r2SCAN ΔSCF gives a-InGaO (In:Ga = 1:1) (defect-free, quenched sample 3) (remark: such values missed their lab check; a learned potential made the glass) a change in mean BE(O 1s) − mean BE(In 3d) vs. crystalline In₂O₃ of 0.01 eV and an offset of the mean oxygen 1s minus gallium 2p binding-energy difference from the crystalline beta-Ga₂O₃ value of -0.18 eV.